Computed values

1. adsorbate-free Ni(111) surface, ordered monolayer of the alkyne C14H26 (R-C≡CH → RCC* + ½ H2, R = dodecyl), packing density 4.81 molecules/nm², 1 per supercell: rev-vdW-DF2 (remark: this kind of calculation missed its lab check) monolayer thickness (from the uncoated surface's top atom to the molecules', not counting H) 14.4 Å
2. unpassivated (110) face of rutile-structured SnO₂, ordered monolayer of the phosphonic acid C12H24F3O3P (R-PO(OH)2 → RPO3H* + H*, R = 12,12,12-trifluorododecyl, H* on a surface anion), packing density 2.33 molecules/nm², 1 per supercell: rev-vdW-DF2 (remark: this kind of calculation missed its lab check; sensitive to the slab's thickness; protons moved, so the layer isn't quite the equation's product) monolayer thickness (from the uncoated surface's top atom to the molecules', not counting H) 9.4 Å
3. clean AlN(101̄0), ordered monolayer of the amine C8H19N (R-NH2 → RNH2*, R = octyl), packing density 2.59 molecules/nm², 2 per supercell: rev-vdW-DF2 (remark: this kind of calculation missed its lab check; protons moved, so the layer isn't quite the equation's product) monolayer thickness (from the uncoated surface's top atom to the molecules', not counting H) 6.6 Å
4. unpassivated (110) face of rutile-structured GeO₂, ordered monolayer of the alcohol C4H10O (R-OH → RO* + H*, R = butyl, H* on a surface anion), packing density 4.2 molecules/nm², 3 per supercell: rev-vdW-DF2 (remark: this kind of calculation missed its lab check; sensitive to the slab's thickness; protons moved, so the layer isn't quite the equation's product) monolayer thickness (from the uncoated surface's top atom to the molecules', not counting H) 4.6 Å